r2SCAN+U predicts that MgFeGeO4 [No. 74] has an average on-site force constant of Mg of 171 N/m, an average on-site force constant of Fe of 190 N/m, an average on-site force constant of Ge of 525 N/m and an average on-site force constant of O of 234 N/m.